With a mean-field microkinetic model on rev-vdW-DF2 (worse than guessing on published processes), we obtain for thermal ALD of ZrSi₂ on ZrSi₂(021) with Si termination (lattice axes c < a < b), Zr(N(CH₃)₂)4 then Si₂H₆ (doses: 10 Pa for 2 s then 100 Pa for 10 s, with 5 s purges) (remark: this model missed its lab check; growth from the precursor alone may be false; the model has no sink for the precursor's carbon, so any that stays limits growth; unlimited, CVD-like growth from an endless supply of gas, with solid C favoured; not yet steady) a net Si gain per ALD cycle at a substrate temperature of 200 °C of 0.46 atoms/nm² and a net Zr gain per ALD cycle at a substrate temperature of 200 °C of 0.23 atoms/nm².
Calculations on thermal ALD of TiSi2 on Si-terminated C49-TiSi2(021) (axes a < c < b) from Ti(N(CH3)2)3Cp, then SiH3N(CH3)2 (doses: 10 Pa for 2 s then 100 Pa for 10 s, with 5 s purges) with a mean-field microkinetic model on rev-vdW-DF2 (worse than guessing on published processes) (remark: this model missed its lab check; the model has no sink for the precursor's carbon, so any that stays limits growth; no growth of TiSi2, with solid Si3N4 favoured; that may be false, as this functional puts deposition too far uphill) yield a net Si gain per ALD cycle at a substrate temperature of 100 °C of 0.00 atoms/nm², a net Ti gain per ALD cycle at a substrate temperature of 100 °C of 0.00 atoms/nm², a net Si gain per ALD cycle at a substrate temperature of 200 °C of 0.00 atoms/nm² and a net Ti gain per ALD cycle at a substrate temperature of 200 °C of 0.00 atoms/nm².